formula; system; functional; remark; vacuum level offset ΔE_vac (positive polar face minus negative polar face) [eV]; ionisation potential shift relative to the clean slab (measured from the bulk valence band maximum, averaged over the two faces) [eV]
unsupported 5-cation-layer (111) slab cleaved from ferroelectric o-HfO2 (Pca21); c as the polar axis, (1 O²⁻ added at +P, 1 O²⁻ removed at −P) per 45 Å²; r2SCAN+rVV10; not checked against measurements; 0.42; -1.22